Compound  Symmetry  System  Method  Result
Ba1 Cl2 O6  #43  (010)-oriented surface, film 6.7 angstroms in thickness  HSE  mean NN distance 1.607 Å; film thickness t from the outermost nuclear positions 6.385 Å; closest atom–atom distance 1.466 Å
As2 Be2 Ge2 P1 Sb1  #5  -  r2SCAN+rVV10  ΔH_f -0.18 eV atom⁻¹
Cu2ZnSiS2Te2  Fmm2  Se substituting for S, 1 in 8  r2SCAN+D4  energy of substitution 0.35 eV
Mo1 Ni3 Pt4 W1  #8  -  PBEsol+DMFT  largest long-lived d-shell local moment in the paramagnetic state 0.149 μ_B; max. d-shell μ_inst 1.801 μ_B; ratio of the quasiparticle effective mass to the band mass 1.230
HfTiIr4Zn2  P4/mmm  neutral Zn vacancy (site 1 of 2), 32-atom cell, from the pure elements  r²SCAN  formation enthalpy 2.25 eV
Ag1 Ga1 Se2  #115  Cd on the Ga site, 1 out of 8  r²SCAN  energy of substitution 0.51 eV
C1 Co1 La1  #131  neutral vacant Co site, 24-atom supercell, referenced to the pure elements  r²SCAN  formation enthalpy 1.86 eV
Cu11 Sb3  #6  neutral Cu antisite on the Sb site (site 1 of 3), 28 atoms per supercell  HSE  mean density of states in a window of roughly ±0.4 eV centred on E_F 0.201 states/eV per atom